Simulation summary

Calculations on the (10-10) GaAl<sub>2</sub>As<sub>3</sub> surface in P6<sub>3</sub>mc (10.4 Å slab) with HSE06 hybrid DFT yield a theoretical energy band gap of 1.90 eV.

With BEEF-vdW, we obtain for the (010) LaCo<sub>2</sub>Zn<sub>5</sub> surface in Immm (10.8 Å slab) (remark: doubtful: it includes the strain energy of another functional's geometry) an E<sub>surf</sub> of 1.10 J m-2.

With HSE06+D3(BJ), we obtain for a sheet of Ti2SbTe2 in R-3m (1 layer) (remark: doubtful: it includes the strain energy of another functional's geometry) a formation energy per atom of -0.50 eV/atom.

Calculations on the neutral V<sub>Rh</sub> defect (next to 10 Mg) in Mg<sub>9</sub>LaRh<sub>3</sub> in P-1 (26-atom supercell) with r2SCAN meta-GGA yield a mean outward relaxation of the nearest neighbours around the defect of 0.087 Å and a maximum host-atom displacement of 0.189 Å.

Calculations on the (110) surface of Nb2W6Mo3 in C2/m (8.8 Å film) with BEEF-vdW yield a work function of 4.55 eV.

With mBEEF, we obtain for a nanosheet of Pt<sub>3</sub>TeSe<sub>5</sub> in R3 (thickness of 2 layers) a theoretical minimum direct band gap of 0.676 eV.

With PET-MAD-S 1.6 (machine-learned potential), we obtain for Mg<sub>3</sub>RhAg<sub>2</sub> in P4/mmm an elastic stiffness coefficient c<sub>44</sub> of 61.49 GPa, a Voigt-Reuss-Hill Poisson ratio ν<sub>VRH</sub> of 0.271, a polycrystalline longitudinal sound velocity of 4.544 km s⁻¹, a polycrystalline shear wave velocity of 2.547 km s⁻¹ and a Debye temperature from elastic wave velocities of 330.1 K.

With HSE06 hybrid DFT, we obtain for Rh substituting for Pt in PtCu3 in Pm-3m (1 in 8) a substitution energy of 0.97 eV.